DFT results

[rev-vdW-DF2] hydroxylated (101) face of α-cristobalite SiO₂ with 4.9 OH nm⁻² present as single silanols, band of the O-H stretch of OH bonded to Hf (the 3rd highest in wavenumber of 3 such; one mode per cell) at the reacting site before the step Hf-O-H* + SiH3(NiPr2) → Hf-O-SiH3* + HNiPr2 (earlier: HfCl4 binds at O-H and loses Cl as HCl, then H2O replaces the grafted group's Cl with OH, releasing HCl (three times)), A_cell = 1.6 nm²: mean length of the stretching bonds = 0.973 Å
[rev-vdW-DF2] otherwise H-covered Si(110), band of the Si-H stretch of SiH bonded to Ge and two Si (one mode per cell) at the reacting site after the step GeH3* → GeH* + H2(g) (at two bonded surface atoms (Ge-GeH3 and Ge-H)), 1.3 nm² cell (remark: the product may have lower forms): mean length of the stretching bonds = 1.503 Å